DFT results

3C-silicon carbide, C-site vacancy, total magnetic moment 1 μB for q = +1 and 0 μB for q = 0
functional: HSE06
(0/+) CTL above the VBM: 1.82 eV
(0/+) CTL below the CBM: 0.41 eV

monoclinic hafnium oxide (space group P21/c), O-site vacancy neighboring N on the O site, 3-fold Hf-coordinated O site (mean distance 2.08 Å) and 3-fold Hf-coordinated O site (mean distance 2.08 Å), total magnetic moment 0 μB for q = +3 and 1 μB for q = +2, metastable configuration for q = +3
functional: r2SCAN
remark: one charge is never the lowest (negative U); this method missed its lab check
(2+/3+) CTL above the VBM: 0.35 eV
(2+/3+) CTL below the CBM: 4.23 eV